Calculated properties

- Si2N2O (Cmc21), B on Si's site next to O on N's site, charge -1, spin 1/2, about C1 symmetry: r2SCAN on HSE06 geometries (remark: this charge is never the stable one) net spin on all the B atoms 0.49 electrons, net spin on all the N atoms 0.17 electrons, net spin on all the O atoms 0.14 electrons, net spin on all the Si atoms 0.19 electrons
- zinc blende BN, vanadium incorporated on the boron sublattice, charge -1, spin 3/2, about C3v symmetry: HSE06 net spin on all the B atoms 0.42 electrons, net spin on all the N atoms 0.34 electrons, net spin on all the V atoms 2.25 electrons
- 4H-SiC (P63mc), B on Si's site next to Mg on Si's site, 4H polytype, charge -2, spin 1/2, on the quasi-cubic site of Si and the quasi-cubic site of Si, about C1 symmetry: DD-PBE0 on HSE06 geometries net spin on all the B atoms 0.00 electrons, net spin on all the C atoms 0.89 electrons, net spin on all the Mg atoms 0.06 electrons, net spin on all the Si atoms 0.05 electrons
- C (#227), Be_{C}-B_{C}, charge 0, spin 1/2, about Cs symmetry: r2SCAN on HSE06 geometries (remark: probably depends on the cell's size) net spin on all the B atoms 0.00 electrons, net spin on all the Be atoms 0.07 electrons, net spin on all the C atoms 0.93 electrons
- wurtzite GaN (P63mc), B on Ga's site next to Mn on Ga's site, charge 0, spin 2, about C1 symmetry: r2SCAN on HSE06 geometries net spin on all the B atoms 0.01 electrons, net spin on all the Ga atoms 0.10 electrons, net spin on all the Mn atoms 3.75 electrons, net spin on all the N atoms 0.13 electrons